Boltzmann equation in r²SCAN+U predicts that CuCdO2 in C2/m (temperature: 300) has an average phonon linewidth-to-frequency ratio at 300 K from the Boltzmann transport equation with r2SCAN+U of 2.30 % and a proportion of κ_lat due to intermode phonon tunnelling at 300 K (Boltzmann transport, r²SCAN+U) of 2.00 %.